Calculated properties

[PBEsol] Y2RhSi2 (space group P4/mbm), (100) surface, 13.0 Å film: density of states within about 0.2 eV of the Fermi level = 0.686 states/eV per atom
[PBEsol] CrMnYSi2 (space group I-4m2): density of states within about 0.4 eV of the Fermi level = 0.925 states/eV per atom, spin polarisation near the Fermi level = 12.81 %, largest spin moment on one atom = 1.908 μB
[MACE-MPA-0 (machine-learned potential)] 6R-TaSe2, Cr atom occupying a Ta lattice site (Cr_Ta) (site 1 of 2), site fraction 1/8 (remark: doubtful: it includes the strain energy of another functional's geometry): substitution energy = 0.8 eV
[r2SCAN] hexagonal CdTe, neutral Cd-on-Te antisite (Cd_Te), 36-atom host supercell: mean outward shift of the defect site's first shell of neighbours = 0.013 Å, largest shift of a host atom = 0.097 Å
[HSE06] PtTi3 (space group Pm-3n), Lu atom occupying a Pt lattice site (Lu_Pt), site fraction 1/8 (remark: doubtful: it includes the strain energy of another functional's geometry): substitution energy = 4.7 eV
[PBEsol+DMFT] (001)-oriented ordered Ta0.25Nb0.75O2 surface (space group Immm), 7.0 Å slab: largest lasting moment of a d shell in the paramagnet = 0.303 μB, largest instantaneous moment of a d shell = 1.516 μB, mass enhancement of the quasiparticles = 1.290
[MACE-MPA-0 (machine-learned potential)] NpSi3 (space group P4/mmm), neutral vacancy on the Si sublattice (V_Si) (site 2 of 2), Np-rich case, periodic cell with 32 atoms: formation energy = 0.8 eV
[TASK] HfLa4As5 (space group I4): density of states within about 0.2 eV of the Fermi level = 0.199 states/eV per atom